Computed values

Crystal & Symmetry & Case & Theory & Remark & Result & experimental value \\
\hline
CoIrNiRuSi8 & P2/m & - & r²SCAN & - & volume 13.8 Å³ per atom & - \\
AlB2N3(0 1 0) surface & Cc & 12.1 Å thick film & DFT-LDA & doubtful: it includes the strain energy of another functional's geometry & surface energy 2.36 J/m² & - \\
Al6AsP5 & P3m1 & neutral aluminum vacancy (VAl) (site 3 of 6), 48-site supercell & DFT-LDA & doubtful: the moment doesn't fit the electron count, so bands are partly filled on this k-mesh & net spin moment of the cell 1.127 μB; largest spin moment on one atom 0.178 μB & - \\
GeI2Y2 & R-3m & atomically thin sheet, 1L & r2SCAN+rVV10 & - & cleavage energy 0.22 J/m² & - \\
YPtBi & F-43m & Sb substituting for Bi, 1 in 8 & GGA-PBE & - & substitution energy -0.47 eV & - \\
hafnium tungsten silicide Hf3WSi8 & Amm2 & - & PW91 & - & density of states within about 0.4 eV of the Fermi level 0.402 states/eV per atom & - \\
TaNbC2 & C2/m & (100) surface, 17.8 Å film & r²SCAN & doubtful: it includes the strain energy of another functional's geometry & surface energy 1.51 J/m² & - \\
WReB & Fmmm & (110) surface, 4.0 Å film & GGA-PBE & - & work function 4.27 eV & - \\
nickel oxide NiO & Fm-3m & - & LDA (VWN) & doubtful & density of states within about 0.2 eV of the Fermi level 0.888 states/eV per atom; mean Fermi velocity 4.279 10⁵ m/s & - \\
Pd-Co-Cu-In compound Pd2CoCuIn8 & P422 & - & GGA-PBE & - & density 8.529 g/cm³; mean distance to the nearest neighbour 2.773 Å; lattice constant a 6.626 Å; lattice constant c 5.560 Å; mean distance from Cu to its 10 nearest neighbours 2.870 Å; mean distance from Co to its 10 nearest neighbours 2.773 Å & - \\
Ga4TeSe2S & P2/m & sheet, 1 layer & PET-OMat-S+D3(BJ) (machine-learned potential) & - & cleavage energy 0.29 J/m² & - \\
C2Hf2NZr & P3m1 & ε_biaxial = +2.4%, strain plane (0001) & GGA-PBEsol & - & density of states within about 0.4 eV of the Fermi level 0.181 states/eV per atom & - \\
NiAl4 & I4/m & (110) surface, 13.0 Å film & GGA-PBE & - & density of states within about 0.2 eV of the Fermi level 0.443 states/eV per atom & - \\
ordered PbSe0.75S0.25 & Pm-3m & lead-site indium (InPb) (next to 6 Se), 1/16 substitution & RPBE & doubtful & net spin moment of the cell 0.407 μB; largest spin moment on one atom 0.089 μB & - \\
B2CaN6Zn5 & I4/mmm & - & GGA-PBE & - & volume 11.5 Å³ per atom & - \\
B3PSb2 & P3m1 & neutral phosphorus vacancy (VP), +1% biaxial strain in the (0001) plane (cubic {111}), 54-atom supercell & r²SCAN & - & net spin moment of the cell 1 μB; largest spin moment on one atom 0.235 μB & - \\
TaNb2C3 & P-3m1 & Sb substituting for Nb, 1 in 8 & PET-MAD-S 1.6 (machine-learned potential) & - & substitution energy 5.96 eV & - \\
tantalum titanium carbide Ta3Ti2C5 & C2/m & - & GGA-PBE & - & density of states within about 0.4 eV of the Fermi level 0.298 states/eV per atom & - \\
Al3N8Sb2Y3 & Pm & - & GGA-PBEsol & - & hole mass (harmonic mean over directions) 1.082 m_e & - \\
Zr4InAlN2 & P-6m2 & under -2% of biaxial strain in the (0001) plane & GGA-PBEsol & - & lattice constant a 3.181 Å; lattice constant c 14.78 Å & - \\
Zn & - & (10-10)-oriented slab, ≈11 Å thick, Zn → Mg substitution at the outermost Zn sites & rev-vdW-DF2 & - & density of states within about 0.2 eV of the Fermi level 0.320 states/eV per atom & - \\
delta′-NNb & - & - & DFT-LDA & - & density of states within about 0.2 eV of the Fermi level 0.198 states/eV per atom; mean Fermi velocity 4.887 10⁵ m/s & - \\
rutile SnO2 & P42/mnm & (110) surface, 16.8 Å film & GGA-PBEsol & - & ionization potential 7.41 eV & SnO2 (P42/mnm): ionisation energy = 8.6 eV \\
NaGeN & P63mc & (11-20) surface, 9.3 Å film & rVV10 & - & ionization potential 3.28 eV & - \\